Simulation summary

According to r2SCAN+U, orthorhombic GaVO$_3$ in Pnma has an elastic modulus c$_{44}$ of 101 GPa, an elastic modulus c$_{55}$ of 98.8 GPa and an elastic modulus c$_{66}$ of 64.3 GPa.
According to r2SCAN, PdAuZn in Cm has an elastic modulus c$_{11}$ of 198 GPa, an elastic modulus c$_{12}$ of 150 GPa, an elastic modulus c$_{13}$ of 112 GPa, an elastic modulus c$_{22}$ of 193 GPa, an elastic modulus c$_{23}$ of 127 GPa and an elastic modulus c$_{33}$ of 223 GPa.
At the r2SCAN level, orthorhombic MgNiIn in Fddd shows an elastic modulus c$_{44}$ of 18.7 GPa, an elastic modulus c$_{55}$ of 26.2 GPa and an elastic modulus c$_{66}$ of 56.5 GPa.
At the r2SCAN level, BiInRuO6 in P-31c shows an elastic modulus c$_{11}$ of 232 GPa, an elastic modulus c$_{12}$ of 101 GPa, an elastic modulus c$_{13}$ of 76.0 GPa, an elastic modulus c$_{33}$ of 118 GPa, an elastic modulus c$_{44}$ of 78.2 GPa and an elastic modulus c$_{15}$ of 10.0 GPa.
According to r2SCAN, monoclinic Sr$_3$Au$_2$Sn$_4$ in C2/m has an elastic modulus c$_{44}$ of 21.5 GPa, an elastic modulus c$_{55}$ of 21.5 GPa, an elastic modulus c$_{66}$ of 35.5 GPa, an elastic modulus c$_{15}$ of -2.9 GPa, an elastic modulus c$_{25}$ of -7.9 GPa and an elastic modulus c$_{35}$ of -12.8 GPa.
According to r2SCAN+rVV10, triclinic C$_{10}$H$_4$Cl$_2$N$_2$S in P$\bar{1}$ has an elastic modulus c$_{45}$ of -1.0 GPa, an elastic modulus c$_{46}$ of -1.4 GPa and an elastic modulus c$_{56}$ of 0.2 GPa.
According to r2SCAN, tetragonal Sc$_5$AgGa$_2$ in I4/mcm has an elastic modulus c$_{11}$ of 133 GPa, an elastic modulus c$_{12}$ of 54.7 GPa, an elastic modulus c$_{13}$ of 53.8 GPa, an elastic modulus c$_{33}$ of 96.5 GPa, an elastic modulus c$_{44}$ of 29.4 GPa and an elastic modulus c$_{66}$ of 53.3 GPa.
According to r2SCAN, Sr2Pt in Pnnm has an elastic modulus c$_{44}$ of 17.2 GPa, an elastic modulus c$_{55}$ of 13.3 GPa and an elastic modulus c$_{66}$ of 22.4 GPa.
According to r2SCAN, orthorhombic CaYNi$_2$ in Amm2 has an elastic modulus c$_{44}$ of 34.2 GPa, an elastic modulus c$_{55}$ of 33.3 GPa and an elastic modulus c$_{66}$ of 31.5 GPa.
According to r2SCAN+rVV10, monoclinic C$_2$H$_3$F$_2$NO in P2$_1$/c has an elastic modulus c$_{44}$ of 16.7 GPa, an elastic modulus c$_{55}$ of 8.5 GPa, an elastic modulus c$_{66}$ of 9.4 GPa, an elastic modulus c$_{15}$ of -2.9 GPa, an elastic modulus c$_{25}$ of -2.2 GPa and an elastic modulus c$_{35}$ of -0.1 GPa.
At the r2SCAN level, orthorhombic AlTaO$_4$ in Cmmm shows an elastic modulus c$_{44}$ of 155 GPa, an elastic modulus c$_{55}$ of 116 GPa and an elastic modulus c$_{66}$ of 64.2 GPa.
According to r2SCAN, orthorhombic CaPd$_5$In$_2$ in Immm (remark: elastically unstable) has an elastic modulus c$_{11}$ of 125 GPa, an elastic modulus c$_{12}$ of 72.8 GPa, an elastic modulus c$_{13}$ of 84.9 GPa, an elastic modulus c$_{22}$ of 144 GPa, an elastic modulus c$_{23}$ of 92.6 GPa and an elastic modulus c$_{33}$ of 191 GPa.